Simulation summary

When Cs2AgVS4 in Fddd is calculated with DFT-PBE, the computed min. direct gap is 1.55 eV.
We ran DFT-PBE on VO2 in Pnma and found that its largest atomic magnetic moment is 0.77 μB, its μ0M is 0.29 T, its absolute value of the spin polarization at EF is 100 % and its min(E_non-FM) − EFM is 0.0 meV per magnetic atom.
When CrCoB2 in Pnma is calculated with DFT-PBE, the G-modulus is 125 GPa and the elastic modulus (E) is 320 GPa.
When TaBO in P-3m1 is calculated with r²SCAN+rVV10, the magnetic moment per atom is 0.00 μ_B/atom.
We ran r²SCAN+rVV10 on GaSi2As in I-42d and found that its atomic volume is 21.3 A^3/atom.
When Ba2Cu4O5Br2 in I4/m is calculated with r²SCAN+rVV10, the largest atomic magnetic moment is 0.53 μB, the μ0M is 0.00 T and the min(E_non-FM) − EFM is -102 meV per magnetic atom.
We ran DFT-PBE on TbWB4 in Cmmm and found that its G-modulus is 195.3 GPa and its elastic modulus (E) is 454 GPa.
We ran r²SCAN+rVV10 on BiInSe2 in R-3m and found that its heat of formation is -0.44 eV per atom.
In experiments on KPt2S3 (phase not stated), the density is 6.44 g/cm³ (288 K). We ran DFT-PBE on KPt2S3 in R-3m and found that its density is 6.04 g/cm3, its energy relative to competing phases is -60 meV per atom and its cohesion energy is 4.22 eV per atom.
When LiBC2 in Amm2 is calculated with r²SCAN+rVV10, the heat of formation is -0.30 eV per atom.
When MnIr2Zn in Fm-3m is calculated with DFT (r2SCAN), the heat of formation is -0.34 eV per atom.
When TaW2ReB4 in Pmm2 is calculated with DFT (r2SCAN), the heat of formation is -0.41 eV per atom.
When Li4WO5 in P-1 is calculated with DFT-PBE, the atomic volume is 9.2 A^3/atom.
We ran DFT-PBE on TaMnFe4Ge2 in R-3m and found that its largest atomic magnetic moment is 2.80 μB, its μ0M is 0.48 T, its absolute value of the spin polarization at EF is 97 % and its min(E_non-FM) − EFM is 77 meV per magnetic atom.
When SrMg3Pd2 in P6/mmm is calculated with DFT (r2SCAN), the atomic volume is 22.0 A^3/atom.
When Rb3(OH)3·2H2O in Pm is calculated with DFT-PBEsol, the computed min. direct gap is 3.86 eV.